Simulation summary

β-Ga2O3 (C2/m), Ti dopant on a Ga site next to a vacant Ga site, minimum-energy configuration at every charge state by DFT-HSE06 (remark: not checked against measurements) -> relaxation volume (charge -2, Fermi level at the valence band top) 3.0 Å³, relaxation volume (charge -2, Fermi level at the conduction band bottom) -11.8 Å³, slope of the formation energy with tensile biaxial strain in the (001) plane (charge -2, Fermi level at the valence band top) 46 meV/%, slope of the formation energy with tensile strain under uniaxial stress along [100] (charge -2, Fermi level at the valence band top) -84 meV/%
monoclinic HfO2 (P2_1/c), S dopant on an O site next to a Sc dopant on a Hf site, charge 0, spin 1/2, on the O site with 3 Hf at a mean 2.08 Å, about C1 symmetry, nucleus: Hf with 6 O at 2.04 to 2.21 Å and 1 S at 2.85 Å, 2.85 Å from the atom with the most spin by r²SCAN on HSE06 geometries (remark: this charge is never the stable one) -> net spin on the atom (in its Voronoi cell) 0.024 electrons
reaction Al(CH3)2Cl* → Al(CH3)Cl* + CH3* on Al-terminated γ-TiAl(110) precovered with 8.8 CH3 per nm², slab area 1.37 × 10⁻¹⁴ cm² per cell by harmonic transition-state theory on r²SCAN+rVV10//rev-vdW-DF2 (remark: the same calculation in rev-vdW-DF2 missed its lab check on clean surfaces' barriers; the surface itself rearranges; the layer rearranges into a lower form than its reference; an adsorbed state may be short-lived; the layer has a lower arrangement that the search missed; the barrier may be too high, as the path starts above the reactants' lowest state; the saddle has no imaginary mode on a rigid slab; counts from the reactant's rearranged layer; the top may be too high, as its layer is in a higher form than the reactant's; the search may have missed a lower arrangement of the layer; may include a further rebuilding of the surface; the layer is metastable; DFT didn't follow the whole path; the slab's lower magnetic state isn't used; may be too fast, as any rise to the separated fragments isn't counted) -> log10 of the forward rate constant in s⁻¹ (200 °C) 7.7, log10 of the forward rate constant in s⁻¹ (300 °C) 8.5, log10 of the forward rate constant in s⁻¹ (400 °C) 9.0
amorphous Ga-Zn oxide (Ga:Zn = 1:5), O atom (bonded to 4 Zn; to 5 Zn without the defect; 3.02 Å from the defect) at an O vacancy with one H 2.6 Å away (charge -1; as H on metal; the missing O was bonded to 1 Ga and 2 Zn; the metals nearest to the vacant site are Zn at 1.4 Å, Zn at 1.5 Å, Zn at 1.8 Å, Ga at 2.5 Å and Zn at 2.9 Å) by DFT-r2SCAN (remark: not checked against measurements; a learned potential made the glass; it may ionize in a larger cell; metals trap two of the electrons, and in HSE06 such forms are almost never as stable as charge +1; without the cell's charged background, about 0.2 eV higher per unit of positive charge; with the core hole its sign may differ) -> initial-state O 1s binding-energy shift (relative to its element's mean in the defect-free film) -0.53 eV, initial-state O 1s binding-energy shift (relative to the same atom without the defect) -0.04 eV
layered hexagonal (held flat) AlN with Mg on 16.7% of the cation sites and Hf on 16.7% of the cation sites, clamped to the wurtzite phase's (0001) plane at +3% biaxial strain, one quasi-random Al32Mg8Hf8N48 cell by r²SCAN+rVV10 (remark: the same calculation in HSE06 missed its lab check) -> calculated band gap (counting any defect levels) 1.33 eV
reactant complex of the gas-phase oxidative addition Pt(acac)2 + CH3OH → PtH(CH3O)(acac)2, singlet; acac: acetylacetonate by PW6B95-D3(BJ)//ωB97X-D3(BJ) (remark: not checked against measurements) -> enthalpy at 298 K relative to the separated reactants -27.8 kJ/mol
fully H-covered Si(111) (one terminal H per top Si), C atom (in CH3; bonded to 3 H, and to Si of the surface) of reacted CH2 (turned into CH3 (with H from the slab, on Si)), adsorption density 0.87 nm⁻² by r²SCAN ΔSCF on r²SCAN+rVV10 geometries (remark: not checked against measurements; other products may be lower) -> core-level C 1s binding-energy shift (relative to C bonded to 4 H in gaseous CH4) -2.09 eV, initial-state part of the C 1s shift (relative to C bonded to 4 H in gaseous CH4) 0.69 eV, final-state (screening) part of the C 1s shift (relative to C bonded to 4 H in gaseous CH4) -2.78 eV
aqueous-phase scission of the niobium–oxygen bond in NbO(OH)2-ONbO(OH)2 (a molecular model for Nb2O5) by HCl, extra explicit H2O: 3, etchant: 1 mol/L, preassociated, pathway: metal binds incoming ligand first by ωB97M-V/SMD//B3LYP-D4 (remark: this method missed its lab check; includes the metal's uptake of water; the metal may hold too few waters; forms with a further bridge, which can be much lower, were left out) -> Gibbs energy of the first transition state relative to the separated reactants (Nb-Cl forms, 25 °C) -31.3 kJ/mol, Gibbs energy of the intermediate relative to the separated reactants (with the bond whole and a new group other than water on the metal, 25 °C) -56.1 kJ/mol, Gibbs energy of the second transition state relative to the separated reactants (Nb-O breaks, 25 °C) -18.5 kJ/mol, Gibbs energy of the product complex relative to the separated reactants (25 °C) -32.2 kJ/mol
hydroxylated rutile SnO2(110), with 4.7 terminal OH and 4.7 bridging OH per nm², reaction O-SnMe3* + H2O → O-SnMe2(OH)* + CH4 (co-reactant's ligand exchange; following O-H* + SnMe4 → O-SnMe3* + CH4; the grafted Sn is bonded to one O of the surface), 1.29 nm² cell by ωB97M-V//r²SCAN+rVV10 (remark: not checked against measurements; sensitive to the slab's thickness) -> adsorption energy before reaction (negative if bound) -0.67 eV
reaction Rh(acac)(CO)2* + O* → Rh(acac)(CO)* + CO2* on Rh(100), acac: acetylacetonate by optB88-vdW//rev-vdW-DF2 (remark: the same calculation in rev-vdW-DF2 missed its lab check) -> activation barrier from the separately adsorbed reactants 1.60 eV
the reaction CH2C* → CHC* + H* on Si/Ti-terminated Ti5Si3(0001) by harmonic transition-state theory on rev-vdW-DF2 (remark: this method missed its lab check on barriers; the program warned about an electronic state; an adsorbed atom has sunk below the surface) -> log10 of the forward rate constant in s⁻¹ (200 °C) 8.0, log10 of the forward rate constant in s⁻¹ (300 °C) 8.9, log10 of the forward rate constant in s⁻¹ (400 °C) 9.5
4H-SiC, Be dopant on a Si site next to an interstitial H atom, 4H polytype, charge 0, spin 1/2, on the quasi-cubic site of Si, about C1 symmetry, nucleus: Si with 4 C at 1.86 to 1.90 Å, 1.86 Å from the atom with the most spin by DFT-HSE06 (remark: the isotropic part lacks core polarization) -> principal ²⁹Si hyperfine value (smallest in size) 19.3 MHz, principal ²⁹Si hyperfine value (middle in size) 19.9 MHz, principal ²⁹Si hyperfine value (largest in size) 20.5 MHz
interfacial Sc in the Cu(111)/Si3N4(0001) coincidence interface (beta polymorph of Si3N4), areal solute density 1/0.50 nm⁻², commensurate 9:1 surface cells, θ = 0°, ε(Si3N4) = -0.3%, -0.3% by DFT-PBEsol (remark: not checked against measurements; an idealized interface, with no sites tried inside the Si3N4) -> segregation energy from a substitutional site in bulk Cu (negative if bound) (most stable site) -1.38 eV
homogeneous gas reaction in which RuOF4 and SiH(CH3)3 swap ligands to yield RuH(O)F3 and SiF(CH3)3 by transition-state theory with Eckart tunneling on PW6B95-D3(BJ)//ωB97X-D3(BJ) (remark: not checked against measurements; a lower saddle may exist) -> log10 of the rate constant in cm³ molecule⁻¹ s⁻¹ (100 °C, high-pressure limit) -16.9, log10 of the rate constant in cm³ molecule⁻¹ s⁻¹ (200 °C, high-pressure limit) -16.5, log10 of the rate constant in cm³ molecule⁻¹ s⁻¹ (300 °C, high-pressure limit) -16.1, log10 of the rate constant in cm³ molecule⁻¹ s⁻¹ (400 °C, high-pressure limit) -15.9
amorphous mixed oxide of indium, gallium and zinc in the atomic proportions 10:1:1, O atom (bonded to 4 In; 2.47 Å from the defect) at interstitial H (charge +1; as a hydroxyl; nearest metals In at 2.5 Å, In at 2.6 Å, In at 2.6 Å, In at 2.8 Å and In at 3.1 Å) by LAK on r²SCAN geometries (remark: such values missed their lab check; a learned potential made the glass; includes a lasting rearrangement of the glass) -> quadrupole coupling C_Q of ¹⁷O 3.20 MHz
amorphous SiO2 with 4.1 OH per nm², band of the Si-O stretch of OH bonded to Si (mixed with the motion of the slab's own bonds; the lower in wavenumber of 2 such; 4 modes per cell) at the reacting site before the step O-H* + Hf(NEtMe)4 → O-Hf(NEtMe)3* + HNEtMe, 1.5 nm² cell by DFT-PBEsol (remark: one small patch, and a learned potential made the glass) -> mean length of the stretching bonds 1.632 Å